We ran RPA@r2SCAN on LaPdGa (P-6m2) and found that its formation energy is -0.81 eV/atom.
When Fe3Mn2 (I4/mmm) is calculated with PET-OMat-S (machine-learned potential), the formation energy is 0.04 eV/atom.